gaseous PdO(OH)⁻, triplet, anion of: hydroxooxopalladium by B2GP-PLYP-D3(BJ)//ωB97X-D3(BJ) (remark: the singlet is spin-contaminated, so the true gap is probably about twice this) -> ΔE(triplet → singlet) excluding zero-point energy 0.83 eV
InGaZnO4 with an amorphous structure, O atom (bonded to 4 Zn; 2.97 Å from the defect) at an O vacancy holding one H (charge +1; as H on metal; the missing O was bonded to 1 In, 1 Ga and 1 Zn; nearest metals Ga at 2.0 Å, Zn at 2.0 Å, In at 2.5 Å, Zn at 3.2 Å and In at 3.4 Å) by DFT (r2SCAN) (remark: not checked against measurements; a learned potential made the glass; without the cell's charged background, about 0.2 eV higher per unit of positive charge; with the core hole its sign may differ) -> initial-state O 1s core-level binding energy shift relative to the O average in the defect-free film -0.06 eV, defect-induced initial-state shift in the O 1s binding energy of the same atom 0.14 eV
neutral Ne atom interacting with a neutral Ag atom in vacuum, lowest state found, referenced to the free atoms by scalar-relativistic MP2 (remark: not checked against measurements) -> two-body interaction energy at 0.5 Å separation 933.3 eV, two-body interaction energy at 0.6 Å separation 521.2 eV, two-body interaction energy at 0.7 Å separation 308.8 eV, two-body interaction energy at 0.8 Å separation 191.4 eV, two-body interaction energy at 0.9 Å separation 122.1 eV, two-body interaction energy at 1 Å separation 79.12 eV
gas-phase ion-pair formation e⁻ + GeH2(vinyl) → GeH2⁻ + C2H3⁺ + e⁻ by B2GP-PLYP-D3(BJ)//ωB97X-D3(BJ) (remark: not checked against measurements) -> 0 K thermochemical threshold energy 10.16 eV
neutral Mg atom interacting with a neutral Ga atom in vacuum, lowest state found, referenced to the free atoms by scalar-relativistic PBE0 (remark: not checked against measurements) -> two-body interaction energy at 0.2 Å separation 7111.2 eV, two-body interaction energy at 0.25 Å separation 4516.3 eV, two-body interaction energy at 0.3 Å separation 2954.4 eV, two-body interaction energy at 0.35 Å separation 2002.8 eV, two-body interaction energy at 0.4 Å separation 1399.2 eV, two-body interaction energy at 0.45 Å separation 1004.7 eV
N dangling bond bonded to two Si, close to the interface of Si3N4 on polar Al0.25Ga0.75N faces, 1.8 Å into the amorphous Si3N4 from interface 2, the N face, (000-1), of Al0.25Ga0.75N against Si3N4, total charge 0, reaction: among the atoms of N• + H2, a step that breaks N-H and N-H and forms N-Si, N-H and Si-H by HISS + transition-state theory with a kT/h prefactor (remark: one path at one site in one model; a more direct path may be much lower; the dangling bond's spin starts on another atom; more than one step, with one saddle converged; the products have a lower arrangement; not checked against measurements) -> log10(k_reverse [s⁻¹]) at 125 °C, incl. ZPE 10.1, log10(k_reverse [s⁻¹]) at 400 °C, incl. ZPE 11.5
β-Si3N4(0001) surface with 6.0 NH2/nm² and 6.0 NH/nm², reaction N-SiH2I* + NH2 → N-SiHI* + NH3 (hydrogen abstraction by a radical; following N-H* + SiH2I2 → N-SiH2I* + HI; the grafted Si is bonded to one NH of the surface), 1.50 nm² surface cell by HSE06-D3(BJ)//r2SCAN+rVV10 with a CCSD(T) cluster correction (remark: not checked against measurements) -> energy of the separated products relative to the separated reactants -0.87 eV, reaction energy ΔE from non-interacting reactants to adsorbed products, desorption not included -1.16 eV, desorption energy E_des of the gaseous product 0.29 eV
the gas-phase dissociative electron attachment e⁻ + SnF3Cl → SnF2Cl⁻ + F by r2SCAN-D4//ωB97X-D3(BJ) (remark: not checked against measurements) -> 0 K thermochemical threshold energy 0.52 eV